First-principles data

gas-phase dissociation CMe4 → CH2tBu + H, parent molecule: neopentane by B2GP-PLYP-D3(BJ)//ωB97X-D3(BJ) (remark: not checked against measurements) → D_0 4.26 eV
monoclinic InGaZnO$_4$ [#10], complex formed by substitutional N on the O site and an In monovacancy, Ga and Zn ordered in rows, charge 0, spin 1, on the In site with 6 O at a mean 2.19 Å and the O site with 1 Ga and 3 In at a mean 2.15 Å, about C1 symmetry, nucleus: In with 5 O at 2.10 to 2.24 Å and 1 N at 2.36 Å, 2.36 Å from the atom with the most spin by DD-PBE0 on HSE06 geometries → C$_Q$(¹¹⁵In) 184 MHz, N↑ − N↓ in the atom's Voronoi cell 0.040 electrons
HCOOH on a fluorinated monoclinic HfO$_2$(001) slab with 7.6 F in bridging sites per nm², intact molecule, surface coverage 0.95 nm^-2 by HSE06-D3//r2SCAN+rVV10 (remark: not checked against measurements; one of several forms of this termination; the surface is metastable, as it has a lower form) → E$_{slab}$+ads − E$_{slab}$ − E$_{ads}$,free -1.49 eV
monoclinic ZrO$_2$, complex formed by substitutional Cl on the O site and the O self-interstitial, charge state -1, at the O site coordinated by 3 Zr at 2.05–2.16 Å by DFT (r2SCAN) → net Bader charge of one oxygen atom located 1.4 Å from the centre of the defect -1.29 e, net Bader charge of one zirconium atom located 2.0 Å from the centre of the defect 2.62 e, net Bader charge of one zirconium atom located 2.1 Å from the centre of the defect 2.64 e, net Bader charge of one zirconium atom located 2.5 Å from the centre of the defect 2.60 e, net Bader charge of one oxygen atom located 2.5 Å from the centre of the defect -1.36 e, net Bader charge of one oxygen atom located 2.6 Å from the centre of the defect -1.31 e
H-covered Ge(111), reaction PH3(g) + H* → PH2* + H2(g) (exchange with a surface group; the two bonds swap partners) at a surface Ge atom, in-plane supercell area 1.25 nm² by transition-state theory on r2SCAN+rVV10 (remark: not checked against measurements) → base-10 logarithm of the per-site rate (s⁻¹, per free site) of barrier crossing from the gas at 1 Torr and 300 °C -13.0, base-10 logarithm of the per-site rate (s⁻¹, per free site) of barrier crossing from the gas at 1 Torr and 400 °C -10.6, base-10 logarithm of the per-site rate (s⁻¹, per free site) of barrier crossing from the gas at 1 Torr and 500 °C -8.7
MgCl$_2$ surface with (10-14) orientation, ligand transfer Cl* + Sn(acac)2 → acac* + SnCl(acac), which hands acac to a top Mg atom (originally bonded to 5 Cl), 1.56 nm² slab cell by r2SCAN+rVV10 → equilibrium length of the newly formed O-Mg bond in the optimized product structure 1.97 angstrom
cubic SiC (3C, F-43m) with 3.7% of the silicon atoms replaced by boron (1.8×10²¹ cm⁻³), periodic charge-neutral doping, pristine r2SCAN lattice constants, SOC not included by DFT (r2SCAN) (remark: not checked against measurements) → VBM shift upon doping, with host-core alignment 0.179 eV, Bloch spectral weight of the VB edge 95 %, B character of the VBM 2.0 %, ΔE$_{CBM}$ (doped minus undoped, host cores aligned) 0.148 eV, Bloch spectral weight of the CB edge 99 %, B share of the CB edge 0.6 %
Pca2₁ ZrO$_2$ with 18.8% Sm on cation sites, compensated by vacancies on 4.69% of O sites, 0 GPa, Zr$_{26}$Sm$_6$O$_{61}$ quasirandom supercell, single configuration by r2SCAN+rVV10 (remark: the polar phase is strongly distorted) → ECN of Sm 7.0, average length of bonds to Sm 2.360 angstrom, ECN of Zr 6.4, average length of bonds to Zr 2.139 angstrom, ECN of O 3.3, average length of bonds to O 2.163 angstrom
the gas-phase dissociation RuF3(OH) → RuF3 + OH by ωB97M-V//ωB97X-D3(BJ) (remark: not checked against measurements; a ground state's spin is unsure) → D_0 2.52 eV
amorphous mixed oxide of indium, gallium and zinc in the atomic proportions 5:1:3, O atom (bonded to 3 In; 2.97 Å from the defect) at an O vacancy holding two H (charge 0; as two H on metals; the missing O was bonded to 3 In and 1 Zn; nearest metals In at 2.0 Å, In at 2.5 Å, Zn at 2.5 Å, In at 2.7 Å and In at 2.8 Å) by DFT (r2SCAN) (remark: such values missed their lab check; a learned potential made the glass; includes a lasting rearrangement of the glass) → ¹⁷O C_Q 4.61 MHz, EFG asymmetry parameter η 0.41
amorphous Al$_2$O$_3$ with a surface OH density of 7.2 nm⁻², surface Al atom (bonded to 5 O, and to N of the adsorbate; 2.0 Å below the adsorbate-free surface's top heavy atom) beside intact adsorbed N2H4, θ = 0.90 nm⁻² by r2SCAN ΔSCF on r2SCAN+rVV10 geometries (remark: one small patch, and a learned potential made the glass; the surface is metastable, as it has a lower form; its calibration, in a metal, may not carry over) → Al 2p3/2 BE (vs. E$_{vac}$ of the adsorbate-free surface, one-point calibration to experiment) 79.85 eV
the gas-phase dissociative electron attachment e⁻ + ZrO(OH)2 → ZrO(OH)⁻ + OH by ωB97M-V//ωB97X-D3(BJ) (remark: not checked against measurements) → thermochemical threshold at 0 K 4.09 eV
SiH on SiCl-precovered Rh(111) (7.0 SiCl/nm²), slab cell with a surface area of 1.01 nm² by rev-vdW-DF2 → minimum bond length from adsorbed-species silicon to surface rhodium 2.28 angstrom, silicon–hydrogen bond length in the adsorbate 1.50 angstrom
amorphous SiO2 with 4.1 F per nm², etch step (*O)2SiF2 + HF(g) → (*O)SiF3 + *OH (HF breaking the Si-O back bond), at the Si that starts bonded to F at 1.56, F at 1.58, O at 1.60 and O at 1.61 Å, whose 1.61 Å bond breaks, 1.45 nm² cell by transition-state theory on rev-vdW-DF2//r2SCAN+rVV10 (remark: r2SCAN+rVV10 missed its lab check on barriers; one patch of a glass that a learned potential made; one site of one small amorphous model; the surface is metastable, as it has a lower form) → log10 reaction rate (s⁻¹ per free site, from gas, 1 Torr, 25 °C) -9.2, log10 reaction rate (s⁻¹ per free site, from gas, 1 Torr, 250 °C) -4.3, log10 reaction rate (s⁻¹ per free site, from gas, 1 Torr, 600 °C) -1.6, log10 of the forward rate constant (s⁻¹) at 25 °C, starting from the adsorbed reactant -2.8, log10 of the forward rate constant (s⁻¹) at 250 °C, starting from the adsorbed reactant 3.5
gas-phase reaction HfCl4 + NH3 → HfCl3(NH2) + HCl by CCSD(T)//PBE0-D3(BJ) (remark: not checked against measurements; the saddle lies below the separated products; the barrier from the reactants' complex may be much higher) → ΔH^‡ at 298 K for one step, referenced to isolated reactants 73.0 kJ/mol
amorphous In-Zn oxide (In:Zn = 1:3), Zn atom (neighbours O at 2.00, 2.01, 2.01 and 2.08 Å; H at 2.13 Å; nearest metal Zn at 2.91 Å; 2.13 Å from the defect) at interstitial H (charge 0; as H on metal; nearest metals Zn at 1.7 Å, Zn at 2.1 Å, Zn at 2.5 Å, Zn at 2.8 Å and Zn at 3.1 Å) by DFT (r2SCAN) (remark: a learned potential made the glass; the structure isn't a minimum in HSE06; the isotropic part lacks core polarization; this form is never the stable one in HSE06) → isotropic part of the ⁶⁷Zn hyperfine interaction -17.7 MHz, smallest-magnitude ⁶⁷Zn A-tensor principal component -12.7 MHz, intermediate-magnitude principal value of the ⁶⁷Zn hyperfine tensor -18.7 MHz, principal ⁶⁷Zn HFCC (largest in magnitude) -21.6 MHz
a 6-atom Ag cluster on bare TiN(111), ending in Ti, lowest heaped or upright form by DFT (PBEsol) (remark: the slab's magnetism may be an artefact) → min. d(Ag–Ag), intracluster 2.75 angstrom, d$_{min}$ to surface Ti 2.65 angstrom, Bader net charge on the supported cluster (positive = electron-deficient) -2.75 e, sum of the Hirshfeld spin moments of the cluster atoms 0.0 Bohr magnetons, cluster/support interaction energy with the isolated cluster kept at its adsorbed geometry (positive for attraction) 10.94 eV
cubic Al [#225], substitutional W atom by LAK + defect scattering theory → specific residual resistivity (dilute limit) 8.42 μΩ cm per at.%
4H-SiC, complex formed by substitutional Al on the Si site and C on the Si site, 4H polytype, charge -1, C1 symmetry, local vibrational mode: the 2nd highest of 3, in a phonon gap by RPBE at r2SCAN's lattice (remark: its lab check passed, but had no case like this) → harmonic wavenumber ν̃ 698 1/cm
gas-phase reaction MoOCl4 + cyclo[CH2SiH2CH2SiH2] → MoO(CH2SiH2CH2SiH2Cl)Cl3, second reactant: a molecular model of a carbosilane ring of two Si; surface modeled: a low-k organosilicate by ωB97X-D3(BJ) → Δ$_r$S(298 K, 1 bar) -156.2 J/(mol K), change in zero-point energy on reaction 8.8 kJ/mol
c-Si, Nb in an interstitial position, lowest-energy configuration for each charge state by DFT (r2SCAN) (remark: the spin is unsure) → lowest principal value of the defect elastic dipole, q = +1, Fermi energy at the valence-band maximum (expansion positive) 5.8 eV, median eigenvalue of P$_{ij}$ for q = +1 and E$_F$ = E$_v$ (positive = lattice expansion) 5.8 eV, largest eigenvalue of the defect force-dipole tensor at charge +1, with the Fermi level at the valence band edge (positive when the defect expands the lattice) 6.1 eV
fragmentation of adsorbed CH$_2$NCH into CH$_2$N and CH adspecies on Si-terminated t-WSi$_2$(112) by optB88-vdW//rev-vdW-DF2 (remark: not checked against measurements; the surface itself rearranges) → surface reaction energy ΔE, each adsorbate in its own cell -0.70 eV
gas-phase dissociative ionization e⁻ + SeH(tBu) → Se(tBu) + H⁺ + 2 e⁻ by PBE0-D3(BJ)//ωB97X-D3(BJ) (remark: not checked against measurements) → thermochemical threshold at 0 K 16.78 eV
wurtzite GaN [P63mc], C on Ga's site, with the pure elements as reservoirs by hybrid DFT (HSE06) (remark: not checked against measurements) → formation energy for E$_F$ in the middle of the band gap 4.43 eV, defect charge state q (E$_F$ at midgap) 1 e, formation energy (charge +1, Fermi level at VBM) 2.82 eV
cubic AlP [#216], interstitial Cu at the intrinsic stacking fault on (111), charge state +1 by HSE06 on r2SCAN geometries (VASP) (remark: not checked against measurements; uncertain by about 0.005 eV from the potential step across the fault) → minimum segregation energy over sites in the planar fault, for the side of the polar fault on which the defect has the lower energy, negative if bound to the fault 0.262 eV, dopant segregation energy at the most favorable site near the fault, taken from the side of the polar fault with the lower dopant energy, negative values meaning segregation is favored -0.003 eV
isolated system of one neutral vanadium atom and one neutral technetium atom, lowest-energy spin-unrestricted solution found by scalar-relativistic r2SCAN → ⟨S²⟩(R = 1.2 Å) 0.12, ⟨S²⟩(R = 1.3 Å) 0.22, ⟨S²⟩(R = 1.4 Å) 0.22, ⟨S²⟩(R = 1.5 Å) 0.16, ⟨S²⟩(R = 1.6 Å) 0.13
oxygen vacancy (V_O) close to the interface between amorphous Al$_2$O$_3$ and amorphous InGaZnO$_4$, with the Fermi level at the a-InGaZnO$_4$ VBM and O$_2$ molecules as reference state, 2.4 Å into a-InGaZnO$_4$ from interface 1, bonds to 2 gallium and 1 zinc by HISS (remark: one site in one model; a nearby site is lower; a lower state of another sort isn't counted; not converged with the cell's size; a lower structure may be missing; not checked against measurements) → E$_{form}$(q = +2) -2.29 eV
SiCl$_3$I adspecies on the Si termination of C54 TiSi$_2$(111) by rev-vdW-DF2 → ΔE$_{ZPE}$,ads 0.02 eV, Bader charge on the adsorbate (net) -0.04 e, work-function difference between the surface with and without the adsorbate, one adsorbate per 1.36 nm² -0.02 eV, wavenumber of the stiffest harmonic adsorbate mode 577 1/cm
acid dissociation [TaCl(OH)$_4$(H$_2$O)] ⇌ [TaOCl(OH)$_3$(H$_2$O)]⁻ + H⁺ in water by LC-ωPBE-D3(BJ)/SMD//B3LYP-D4 with no outer waters and a literature proton hydration energy (remark: the same calculation in ωB97M-V/SMD missed its lab check; the method's mean absolute error on like measurements is 4.1 log units) → acidity constant pK_a at 25 °C 6.1
anatase TiO$_2$ co-doped with 2 La substituting for Ti and 2 interstitial H per 8 formula units, lowest-energy configuration found, relaxed to zero stress, space group P-1, parent anatase axes with a ≤ b, single domain at 0 K and constant strain by r2SCAN+rVV10 with PBEsol's Born charges and ε∞ (remark: this method missed its lab check; the anatase cell is partly reconstructed) → static relative permittivity ε$_r$ (lowest principal value) 16.2, intermediate principal component of the diagonalized static dielectric tensor 24.7, maximum static dielectric eigenvalue ε$_{max}$ 27.9
acetic acid adsorbed on β-Si3N4(0001) with 6.0 NH2 and 6.0 NH per nm², coverage 0.67 per nm², intact by r2SCAN+rVV10 → Bader charge on the adsorbate (net, positive for electron loss) -0.10 e, vacuum-level change caused by the adsorbate 0.38 eV
amorphous mixed oxide of indium, gallium and zinc in the atomic proportions 2:2:1, In atom (neighbours O at 2.11, 2.12, 2.16, 2.19, 2.23 and 2.34 Å; nearest metal Ga at 3.03 Å), pristine, quenched model 7 by HSE06 ΔSCF on r2SCAN geometries (remark: not checked against measurements; a learned potential made the glass) → ΔE$_B$(In 3d) with respect to the pristine-film In average -0.20 eV